Compound & Symmetry & Functional & Result \\
\hline
RbGaSi7P2 & P21/m & DFT-HSE06 & calculated least direct gap 1.18 eV; density 2.89 g/cm³; energy above competing phases 34 meV/atom \\
CaBiSbO6 & P312 & DFT-HSE06 & calculated least direct gap 3.50 eV; calculated band gap with spin-orbit coupling 3.26 eV \\
gallium vanadate & P2₁/c & DFT-HSE06 & calculated least direct gap 5.07 eV \\
Na₄Sn₂Sb₂IBr & R3m & HSE06+D3 & calculated least direct gap 1.87 eV; density 4.49 g/cm³; energy above competing phases 27 meV/atom \\
MnFe3O4 & P-1 & r2SCAN+U & calculated least direct gap 1.65 eV \\
Ra₃GaN₃ & P6₃/m & DFT-HSE06 & calculated least direct gap 0.59 eV; calculated band gap with spin-orbit coupling 0.48 eV \\
SrMo₄O₈ & P-1 & DFT-HSE06 & calculated least direct gap 0.96 eV \\
gamma-cesium lead chloride & - & DFT-HSE06 & calculated least direct gap 3.13 eV \\
InSbS3 & R3m & DFT-HSE06 & calculated least direct gap 1.37 eV \\
copper(III) oxide & Fdd2 & DFT-r2SCAN & calculated least direct gap 0.39 eV \\
Rb₄Pt₃S₅ & R-3 & DFT-HSE06 & calculated least direct gap 2.71 eV \\
hafnium dichloride & P6₃/mmc & DFT-HSE06 & calculated least direct gap 2.22 eV \\